DFT results

DFT (PBEsol) predicts that TiSSe (P63mc) (remark: doubtful) has a D(E) averaged from about 0.2 eV below to about 0.2 eV above EF of 0.267 states/eV per atom.

rev-vdW-DF2 predicts that Al₂B₂N₃P (#187) has a cell volume per atom of 12.7 A^3/atom.

GFN1-xTB (tight binding) predicts that GeSi9 (R3m) has an electron effective mass m* of 0.38 m_0.

PBE+D3(BJ) predicts that SnZnO2 (P21/m) has a wavenumber of the lowest-lying optical phonon at the Brillouin zone centre (negative if imaginary) of 66.21 cm^-1.

GW (G0W0@PBE) gives InAlN2 (P3m1) a computed Eg of 1.79 eV. Measurements on Al0.5In0.5N (alloy, wurtzite, P63mc) find an optical gap of 2.56 eV (film, sputtered on sapphire, degenerate n-type 10^20-10^21 cm-3, Burstein-Moss shifted).

DFT (PBEsol) gives ordered NiGe₀.₅Si₀.₅ (#31) (biaxially strained by +1% in the (001) plane) a first-shell Si bond distance (max.) of 2.404 angstrom and a strain perpendicular to the (001) plane of -0.999 %.

rigid-ion Morse (force field) predicts that AlO₃Sc (#8) (remark: without LO-TO splitting) has a highest Γ-point phonon frequency of 942 cm^-1.

optB88-vdW predicts that Co₂IrRh (#8) (+2% [010] uniaxial strain, lateral dimensions fixed) has a D(E) averaged from about 0.2 eV below to about 0.2 eV above EF of 1.485 states/eV per atom, an average Fermi velocity of 3.031 10⁵ m/s, a near-EF spin polarization of -7.27 % and a maximum site-projected spin moment of 1.174 μB.

PBE+D3(BJ) predicts that TiReS2Se2 (P-6m2) (-2.25% biaxial strain in the (0001) plane) has a computed Eg of 0.00 eV.

HSEsol gives a 2D sheet of Ge₂S₅Sb₂ an electron affinity χ of 4.92 eV.

rev-vdW-DF2 predicts that Cd₂Se₂SnTe (#156) (using the SnGe₂Se₂Te cell parameters) has a mean nearest-neighbour distance of 2.918 angstrom and an average distance from the Cd site to its 6 nearest neighbors of 2.921 angstrom.

PET-OMat-S (machine-learned potential) gives Al₂CNZr₄ (#164) a bulk elastic modulus of 124 GPa.